First-principles data

A gain peak (mostly the O-H stretch of hydrogen-bonded OH bonded to Si) in the infrared difference spectrum (after less before, reacting groups only, field normal to the surface, 20 cm-1 line width) of the step B-O-H* + Hf(NMe2)4 → B-O-Hf(NMe2)3* + HNMe2 (earlier: BCl3 binds at O-H and loses Cl as HCl, then H2O replaces the grafted group's Cl with OH, releasing HCl (twice)) on α-cristobalite SiO2(101) with 4.9 single silanols per nm² (1.6 nm² cell) was studied in r2SCAN+rVV10 (remark: such values missed their lab check in r2SCAN+rVV10; the product may have lower forms), where its harmonic vibrational frequency equals 3378 cm⁻¹.
Pt_2/m-HfO2(-111) with 2.3 terminal OH/nm² and 2.3 bridging OH/nm² (no reaction with the surface) was studied in PBEsol (remark: the same calculation in r2SCAN+rVV10 missed its lab check; rests on an intact structure that is metastable against reacting with the surface), where its E(heaped or upright) − E(flat-lying) equals 0.72 eV.
Within rev-vdW-DF2, (CH3)3CNH2 adsorbed on Mo(110) precovered with 2.3 acac per nm² (1.75 nm² cell, acac: acetylacetonate) (remark: this method missed its lab check on clean surfaces; the layer has a lower arrangement that the search missed; the clean surface's cell may differ in width) is found to have an adsorption energy relative to that on the clean surface (positive = destabilized) of 0.43 eV.